formula, symmetry, theory, formation energy [eV per atom]
Mn2FeGe, Cmcm, r2SCAN, -0.10